First-principles data

compound & space group & case & functional & remark & result \\
\hline
copper & Fm$\bar{3}$m, no. 225 & indium impurity atom on the (111) facet, vicinal (332) face without reconstruction, 11.7 Å terraces separated by close-packed B ledges (triangular microfacets), one In solute per 7.6 Å of ledge, replacing an outermost-layer Cu atom at the centre of the terrace & PBEsol & converged only to about 0.04 eV & WF shift vs. the pristine surface -0.05 eV \\
non-crystalline In–Ga–Zn oxide with [In]:[Ga]:[Zn] = 3:2:1 & - & Ga atom (bonded to 4 O; 3.82 Å from the defect) at an O vacancy holding one H (charge +1; as H on metal; the missing O was bonded to 3 In and 1 Ga; nearest metals Ga at 2.1 Å, In at 2.2 Å, In at 2.3 Å, In at 2.6 Å and Zn at 3.6 Å) & LAK on r2SCAN geometries & such values missed their lab check; a learned potential made the glass & nuclear quadrupole coupling constant C_Q of ⁷¹Ga 9.7 MHz \\
hydroxylated w-ZnO(0001) with 5.6 bridging OH nm⁻² & - & reaction O-H* + RuO4 → O-RuO3(OH)*, slab cell with a surface area of 1.08 nm² & optB88-vdW//r2SCAN+rVV10 & not checked against measurements; other bonds change too; the polar slab has an unscreened field & reaction energy to the adsorbed products relative to the separated reactants (annealed surface) -0.97 eV \\
free-standing 2H-WSe$_{2}$ monolayer containing Co_W beside V_Se & - & - & rev-vdW-DF2 & not checked against measurements & pair binding energy (neutral defects, positive if bound) 1.47 eV \\
AB-type thermal ALD of Rh on Rh(211) (A = Rh(C2H4)2Cp, B = HCOOH) & - & doses: 10 Pa for 2 s then 100 Pa for 10 s, with 5 s purges & a mean-field microkinetic model on rev-vdW-DF2 (worse than guessing on published processes) & this model missed its lab check; every site acts as a step edge in the model; the precursor already loosens a ligand as it lands; the model has no sink for the precursor's carbon, so any that stays limits growth; self-limited growth & net growth per cycle of rhodium at a deposition temperature of 400 °C 2.0 atoms/nm² \\
the aqueous cleavage of the In-P bond of InCl2(H2O)-PH2 (a cluster model of InP) by HBr & - & 3 further explicit waters, etchant at 1 mol/L, its parts already together, a path on which the metal first binds the new group & ωB97M-V/SMD//B3LYP-D4 & this method missed its lab check; includes the metal's uptake of water; the metal may hold too few waters & electronic complexation energy (reactant complex minus separated reactants) -40.3 kJ/mol; electronic energy of the first saddle point (In–Br bond formation) measured from the separated reactants -38.6 kJ/mol; relative electronic energy of IM1 with the bond uncleaved and a new non-water group on the metal center (separated reactants as zero) -68.6 kJ/mol; electronic energy of TS2 (H transfer) relative to the separated reactants -15.8 kJ/mol; ΔE$_{el}$ of INT2 vs. separated reactants (scissile bond intact, new non-aqua ligand on the metal) -82.5 kJ/mol; electronic energy of the third transition state (In–P bond breaking) with respect to the separated reactants -69.3 kJ/mol \\
gaseous Rh(CO)3 & - & name: tricarbonylrhodium & binary-encounter-Bethe (BEB) theory on Hartree-Fock orbitals with an ωB97M-V threshold & not checked against measurements; Hartree-Fock's electronic state may differ from DFT's & maximum total electron-impact ionization cross section 12.8 Å²; electron kinetic energy at the ionisation cross-section peak (E$_{peak}$) 92 eV \\
β-trisilicon tetranitride & - & O dopant on a N site (O$_\text{N}$), +1 charged defects on the threefold-axis N site (2c), 1×10^20 per cm³, phonon scattering by free carriers not included, mean over crystal directions & HSE06 (partly with r2SCAN force constants) + T-matrix and Boltzmann transport & the same calculation in r2SCAN missed its lab check on dopants that give free carriers; the defect's scattering is probably a little low; this method makes the pure crystal's conductivity far too high & κ$_{lat}$ at 300 K with the defect modeled as a pure force-constant perturbation 187 W/(m K) \\
the gas-phase dissociation MgClI → MgI + Cl & - & - & ωB97M-V//ωB97X-D3(BJ) & not checked against measurements & bond dissociation energy at 0 K 4.77 eV \\
diamond cubic elemental silicon & Fd$\bar{3}$m, no. 227 & interstitial Cl atom adjacent to a substitutional S impurity (Cl$_\text{i}$–S$_\text{Si}$), charge 0, spin 1/2, about Cs symmetry, nucleus: Si with 1 Cl at 2.09 Å and 3 Si at 2.32 to 2.34 Å, 4.77 Å from the atom with the most spin & HSE06 & the isotropic part lacks core polarization & ²⁹Si principal hyperfine coupling constant (smallest in magnitude) -9.19 MHz; ²⁹Si principal hyperfine coupling constant (intermediate in magnitude) -9.29 MHz; ²⁹Si A-tensor eigenvalue of greatest magnitude -28.6 MHz \\
gaseous SnMe2Et⁻ & - & singlet, anion of: ethyldimethyltin & ωB97X-D3(BJ) & - & distance between the central Sn atom and a coordinating C atom 2.231 Å; smallest angle subtended at tin by two bonded carbon atoms 93 deg; widest C–Sn–C angle 94 deg \\
hexagonal GaN (P63mc) in which O substitutes for 1.39% of the N (dopant concentration 6.1×10²⁰ cm⁻³) & - & periodic dopants in charge state q = 0, undoped lattice parameters from r2SCAN, w/o SOC & TASK on r2SCAN geometries & not checked against measurements & electron–dopant scattering potential (rms matrix element × cell volume) for states 0.40 Å⁻¹ apart and 0.65 eV from the band edge 160 eV Å³ \\